DFT results

RhIn5 (No. 140), Mg atom occupying an In lattice site (10-fold site), 1 in 20 | HSE12 | DOS near EF (about ±0.4 eV): 0.358 states/eV per atom
Ru3CuAl4 (No. 47), neutral Cu vacancy, 32-atom cell, from the pure elements | optPBE-vdW (remark: doubtful: it includes the strain energy of another functional's geometry) | defect formation enthalpy ΔHf: 0.79 eV
NbIrCo2 (P4/mmm), neutral Nb vacancy, 32-atom cell, from the pure elements | HSE06 (remark: doubtful: it includes the strain energy of another functional's geometry) | defect formation enthalpy ΔHf: 5.11 eV
ZrIr3B4 (No. 176), C atom occupying a B lattice site (6-fold site), 1 in 16 | r2SCAN | DOS near EF (about ±0.4 eV): 0.258 states/eV per atom
V2CS (R-3m) | SG4 | DOS near EF (about ±0.2 eV): 0.591 states/eV per atom | Fermi-surface average of vF: 3.130 10⁵ m/s
V4Pd5, (001)-cut slab, about 7 Å thick, with Ni for the outermost Pd | PBEsol | net magnetization: 0.23 μ_B/atom
Ca2CuF8 (No. 12), (100) slab, 13.3 Å film | PBEsol+D3(BJ) | net magnetization: 0.09 μ_B/atom
ordered Cd0.25Hg0.75S0.25Se0.75 (No. 38) | HSE06 (remark: doubtful: the gap is so narrow that the bands may be inverted) | mh* (harmonic average over directions): 0.080 mₑ